PBEsol ΔSCF on r²SCAN geometries gives Zn_Ga-N_O in beta-gallium oxide in C2/m, No. 12 (charge 0, on the O site with 3 Ga at 1.84 to 1.94 Å and the Ga site with 4 O at 1.84 to 1.87 Å, atom: Ga with 3 O at 1.84 to 1.87 Å and 1 N at 1.93 Å, 1.9 Å from the defect) (remark: such values missed their lab check, which had only other elements) a Ga 2p XPS chemical shift vs. the equivalent site in the defect-free crystal of -0.06 eV and a Ga 2p core-level shift with respect to the site-averaged pristine bulk value of 0.01 eV.

PBEsol ΔSCF on r²SCAN+rVV10 geometries gives a surface O atom (bonded to Ru, and to W of the adsorbate; 1.0 Å above the adsorbate-free surface's top heavy atom) beside reacted WCl6 (split into Cl4W (on O and Ru) and 2 × Cl (on Ru)) on (0001) face of ruthenium with 25% of its hcp hollows filled by oxygen in a 2×2 superstructure (adsorbed at an areal density of 0.99/nm²) (remark: its lab check passed, but had no case like this; other products may be lower) a binding energy of the O 1s photoemission line (zero at the Fermi level, calibrated using one measured line) of 530.70 eV.

DFT-r2SCAN gives an O atom (bonded to 2 In and 1 Ga; 2.90 Å from the defect) at interstitial H (charge +1; as a hydroxyl; nearest metals Ga at 2.3 Å, In at 2.6 Å, In at 2.7 Å, In at 2.9 Å and In at 2.9 Å) in amorphous In-Ga-Zn oxide (In:Ga:Zn = 2:3:1) (remark: not checked against measurements; a learned potential made the glass; without the cell's charged background, about 0.2 eV higher per unit of positive charge; with the core hole its sign may differ) an O 1s BE shift (initial state only) vs. mean O BE of the defect-free film of -0.64 eV and a change in the atom's initial-state O 1s binding energy on introducing the defect of 0.05 eV.

harmonic transition-state theory on optB88-vdW//rev-vdW-DF2 predicts that the reaction NiCp(NO)* → Ni(NO)* + (Cp)* on Ni/Si-terminated NiSi(111) precovered with 5.2 Cl per nm² (surface cell area 1.16 nm²) (remark: the same calculation in rev-vdW-DF2 missed its lab check on clean surfaces' barriers; the saddle has no imaginary mode on a rigid slab; the surface itself rearranges; the layer rearranges into a higher form than its reference, and a lower one may exist; the search may have missed a lower arrangement of the layer; a lower path may have been missed; DFT didn't follow the whole path; may be too fast, as any rise to the separated fragments isn't counted) has a log10 of the reactive sticking coefficient at 300 °C, neglecting site blocking by the layer of -7.2.

HSE06 on r²SCAN geometries gives an O atom (bonded to 1 In and 2 Ga; 3.44 Å from the defect) at interstitial H (charge +1; as a hydroxyl; nearest metals In at 2.5 Å, Ga at 2.6 Å, Zn at 2.6 Å, In at 2.6 Å and In at 2.7 Å) in amorphous InGaZnO_x (In/Ga/Zn molar ratio 3/1/1) (remark: such values missed their lab check; a learned potential made the glass) a ¹⁷O C_Q of 5.49 MHz.

r²SCAN+rVV10 predicts that a lone Sb adatom at a step of Au(100) whose edge runs along a close-packed row (remark: not checked against measurements) has an Ead at the lower side of the step edge (isolated-atom reference, negative = stable) of -3.773 eV.

LAK on r²SCAN geometries predicts that an O atom (bonded to 1 Ga and 2 Zn; to 1 Ga and 3 Zn without the defect; 2.76 Å from the defect) at an O vacancy with one H 2.8 Å away (charge -1; as H on metal; the missing O was bonded to 3 Ga; the metals nearest to the vacant site are Ga at 1.5 Å, Ga at 1.6 Å, Ga at 2.5 Å, Zn at 3.3 Å and Zn at 3.7 Å) in amorphous Ga-Zn-O with Ga:Zn = 1:2 (remark: such values missed their lab check; a learned potential made the glass; metals trap two of the electrons, and in HSE06 such forms are almost never as stable as charge +1) has a ¹⁷O C_Q of 4.96 MHz.

binary-encounter-Bethe (BEB) theory on G0W0 levels//ωB97X-D3(BJ) predicts that gaseous InMe(OH) (name: hydroxo(methyl)indium) (remark: not checked against measurements) has a total ionization cross section at an incident electron energy of 50 eV of 9.40 Å², a total ionization cross section at an incident electron energy of 70 eV of 10.0 Å², a total ionization cross section at an incident electron energy of 100 eV of 9.92 Å², a total ionization cross section at an incident electron energy of 200 eV of 8.20 Å², a total ionization cross section at an incident electron energy of 500 eV of 5.04 Å² and a total ionization cross section at an incident electron energy of 1000 eV of 3.13 Å².

DFT-HSE06 predicts that an O atom (bonded to 2 Si at 1.64 to 1.66 Å with an angle of 154°; 2.2 Å from the defect's centre; 0.5 Å into the amorphous SiO2 from the interface) at a regular Si-Si bond with added F (charge -1; 0.3 Å into the amorphous SiO2 from the interface) in a stack of SiO2-on-silicon system with (001) substrate orientation (remark: one small model of the interface; the passivant doesn't stay bonded at the defect) has a ground-state intrinsic atomic orbital (IAO) charge on the oxygen atom of -0.88 e.

DFT-r2SCAN gives a silicon vacancy close to the Si(001)/Si3N4 interface (9.3 Å deep on the Si side of interface 1, 4 Si bonds at the site) (remark: one site in one model; the defect moves or rebonds away from this site; the carrier is trapped on other atoms nearby; the same calculation in HSE06 missed its lab check) an effective correlation energy U_eff at charge state -2 of 0.55 eV.

LAK ΔSCF on r²SCAN geometries gives an O atom (neighbours Zn at 1.96 Å (which has 4 O), In at 2.09 Å (4 O), In at 2.15 Å (5 O), Zn at 2.26 Å (4 O); 3.34 Å from the defect) at an O vacancy holding two H (charge 0; as two H on metals; the missing O was bonded to 1 In, 1 Ga and 1 Zn; nearest metals Ga at 1.7 Å, Zn at 2.0 Å, In at 2.6 Å, Zn at 3.0 Å and In at 3.6 Å) in reduced-density amorphous InGaZnO4 (ρ = 5.24 g cm⁻³) (remark: not checked against measurements; a learned potential made the glass; includes a lasting rearrangement of the glass) an EB(O 1s) − ⟨EB(O 1s, defect-free film)⟩ of 0.32 eV.

rev-vdW-DF2 predicts that diffusion of subsurface O toward the W(100) surface (O areal density 1.2 nm⁻², from the energetically preferred site 2.15–4.3 Å below the surface to that in the top 2.15 Å) (remark: this method missed its lab check) has a ZPE-uncorrected overall barrier of 0.11 eV, a change in the energy barrier on including zero-point energy of -0.02 eV and a kinetic prefactor (300 °C) of 6.8e+12 s⁻¹.

DFT-HSE06 predicts that free-standing InSe monolayer with an Bi adatom (remark: lacks dispersion, which matters here; such sites, shapes and spins missed their lab check) has a distance from the Bi atom to its nearest Se (charge 0) of 3.92 Å.

HSE06 on r²SCAN geometries predicts that an O atom (bonded to 3 In and 1 Ga; 3.74 Å from the defect) at interstitial H (charge +1; as a hydroxyl; nearest metals In at 2.6 Å, In at 2.6 Å, In at 2.6 Å, In at 2.8 Å and In at 3.2 Å) in amorphous In-Ga-O with In:Ga = 3:1 (remark: such values missed their lab check; a learned potential made the glass; includes a lasting rearrangement of the glass) has a ¹⁷O C_Q of 2.73 MHz.

r²SCAN on HSE06 geometries gives H_i-B_C in beta-silicon carbide (3C polytype, charge +1, spin 1/2, about C2v symmetry, nucleus: C with 4 Si at 1.88 to 1.90 Å, 3.1 Å from the atom with the most spin, mean of 2 alike) (remark: probably depends on the cell's size; in a test radical the isotropic part was over 25% off the all-electron value) an isotropic ¹³C hyperfine coupling constant of 12.2 MHz and an anisotropic ¹³C HFC A_aniso (A∥ = A_iso + 2A_aniso) of 7.14 MHz.

DFT-r2SCAN gives the Ag-S pair (Ag on Cu's site and S on Cu's site) in Cu in Fm-3m (108-site supercell, 2.79 Å apart, on lattice sites 2.53 Å apart, sharing no host neighbours) a V_rel(pair) − ΣV_rel(isolated defects) of 0.4 Å³, a maximum displacement d_max of the host atoms of 0.11 angstrom, an Ag Bader charge of -0.11 e, a minimum Ag-Cu distance of 2.59 angstrom, an off-center displacement of Ag of 0.01 angstrom and a S Bader charge of -0.74 e.